Calculated properties

gas-phase dissociative ionization e⁻ + Mg(iPr-amd) → Mg + iPr-amd⁺ (rearranged) + 2 e⁻, iPr-amd: N,N'-diisopropylacetamidinato | r2SCAN-D4//ωB97X-D3(BJ) (remark: not checked against measurements) | E_th (thermochemical, 0 K) 8.33 eV
the gas-phase reaction Zn(vinyl)2 → ZnH(vinyl) + C2H2 | r2SCAN-D4//PBE0-D3(BJ) (remark: not checked against measurements) | ΔH‡ (298 K), one step 217.2 kJ/mol
cleavage of the Si–Br bond in SiH2(SiH3)–Br (a cluster model of halogen-etched silicon) by HF in aqueous solution, 3 further explicit waters, etchant at 1 mol/L, associative path | LC-ωPBE-D3(BJ)/SMD//B3LYP-D4 (remark: this method missed its lab check; in ωB97M-V/SMD it lies below a neighboring minimum, so is no barrier from that side) | free energy of activation from the separated reactants to the first transition state at 25 °C (Si–F bond formation with 2 hydrogen transfers) 28.1 kJ/mol
the gas-phase dissociative ionization e⁻ + GaMe(vinyl) → GaMe + C2H3⁺ + 2 e⁻ | PBE0-D3(BJ)//ωB97X-D3(BJ) (remark: not checked against measurements) | E_th (thermochemical, 0 K) 10.48 eV
a free-standing (110) film of 6 cation layers cut from tetragonal (P42/nmc) Hf0.5Zr0.5O2, indexed on a 3.6 × 3.6 × 5.2 Å cell, Hf and Zr in alternate planes, with 1 HF taken up on each face per 26 Å² cell | HSE06 on r2SCAN+rVV10 geometries (remark: not checked against measurements; it may have no barrier to the lower form; sensitive to the arrangement of H; only metastable; the k-mesh can miss a band edge) | electron affinity (EA) based on the bulk conduction band edge, averaged over the top and bottom surfaces 2.95 eV
the reaction CH3CH2CH2CH2* → CH3CH2CHCH2* + H* on Mo(110) | RPBE//rev-vdW-DF2 | forward barrier E_a,fwd, referenced to the adsorbed reactant 0.36 eV
diamond cubic Si (Fd-3m), substitutional antimony impurity complexed with interstitial carbon, charge 0, Cs symmetry, local vibrational mode: the 2nd highest of 3, mainly a stretch of Si-C | RPBE at r2SCAN's lattice | vibrational wavenumber in the harmonic approximation using a cell with 64 sites and a single k point 849 cm⁻¹
amorphous oxide with a metal composition of In:Ga:Zn = 2:1:2, Zn atom (bonded to 5 O; 3.87 Å from the defect) at interstitial H (charge +1; as a hydroxyl; nearest metals Ga at 2.4 Å, In at 2.4 Å, In at 2.7 Å, Zn at 2.8 Å and Zn at 3.0 Å) | r2SCAN meta-GGA (remark: not checked against measurements; a learned potential made the glass; without the cell's charged background, about 0.2 eV higher per unit of positive charge; with the core hole its sign may differ) | initial-state zinc 1s core-electron binding energy minus its mean value in the film without defects -0.32 eV | initial-state zinc 1s core-electron binding energy minus that of the same atom without the defect -0.21 eV
HfO2 (Pca21), interstitial S, in the lowest form on its migration path | HSE06 hybrid DFT (remark: a rival form or path lies close; not checked against measurements) | Ω_rel for q = -2 with E_F at the valence-band maximum 18.9 Å³ | trace of the relaxation volume tensor for q = -2, E_F at the CBM 16.1 Å³
near-interface oxygen vacancy in a-HfO2/a-InGaZn4O7, 0.2 Å into the amorphous HfO2 from interface 1, total charge 0, reaction: the O vacancy + H2 → 2 H on its cations | RPBE (remark: one path at one site in one model; not checked against measurements) | ΔE_rxn -1.22 eV
alpha-quartz SiO2 (P3221), P on Si's site next to interstitial H, charge 0, C1 symmetry, atom: the defect's P, with 1 H and 4 O as neighbours | r2SCAN meta-GGA | on-site force constant along the stiffest axis (all other atoms fixed) 51.8 eV/Å² | middle eigenvalue of the on-site force-constant matrix with all other atoms held fixed 49.9 eV/Å² | self-force constant along the softest principal axis with the rest of the lattice frozen 48.0 eV/Å²
the reaction W(C2H5)F4* → W(C2H5)F3* + F* on W(110) | harmonic transition-state theory on RPBE//rev-vdW-DF2 (remark: no saddle, as the path falls straight to the products) | log10 k_f(200 °C) in s⁻¹ 12.0 | log10 k_f(300 °C) in s⁻¹ 12.1 | log10 k_f(400 °C) in s⁻¹ 12.2 | log10 of the site-normalized backward rate constant in s⁻¹ at unit coverages, 300 °C 7.0